Simulation summary

Ca2YI6 [P2/m] / r²SCAN+rVV10 / largest atomic moment 0.43 μB / magnetisation 0.00 T / lead of parallel spins over the best other order -12 meV per magnetic atom
Cs2RhPdH6 [Fm-3m] / r²SCAN / largest atomic moment 0.55 μB / magnetisation 0.00 T / size of the spin polarisation at Fermi level 0.0 % / lead of parallel spins over the best other order -2 meV per magnetic atom